Calculated properties

With rev-vdW-DF2, we obtain for an Ir-for-Ta substitution in Ta2PdS6 (C2/m, monoclinic) (site fraction 1/6) an electronic density of states near the Fermi level (within about 0.4 eV) of 0.168 states/eV per atom.